Calculated properties

At the MS2 level, Sn2Si2Ge3C [No. 35] (remark: doubtful: it includes the strain energy of another functional's geometry) shows a ΔH_mix relative to Sn2Si5C (Cmm2) and Sn2Ge5C (Cmm2) of -25.60 meV/atom.